Computed values

When an N atom (bonded to 2 C and Zr, and to Mo of the surface; one of 3 alike) of intact adsorbed ZrCp(NMe2)3 on clean Mo(110) (coverage 0.89 per nm²) is calculated with r²SCAN on r²SCAN+rVV10 geometries, the Bader charge on N in the ground state is -1.28 e, the net Bader charge of the core-ionized nitrogen atom, core-hole charge included is -1.22 e, the core-hole-induced increase in the adsorbate's Bader electron count (overestimates CT) is 0.64 and the spread of initial-state N 1s binding-energy shifts over like sites (maximum minus minimum) is 0.16 eV.
We ran scalar-relativistic r²SCAN on a two-atom system of uncharged F and La in free space (lowest electronic state found) and found that its HOMO energy at 0.6 Å is -3.34 eV, its HOMO energy at 0.7 Å is -3.41 eV, its HOMO energy at 0.8 Å is -2.99 eV, its HOMO energy at 0.9 Å is -2.93 eV, its HOMO energy at 1 Å is -2.36 eV and its HOMO energy at 1.1 Å is -2.35 eV.